PET-MAD-S 1.6 (machine-learned potential) gives a silicon-for-aluminum substitution in trigonal GaAlCO [No. 156] (1 in 9) a substitution energy of 2.1 eV.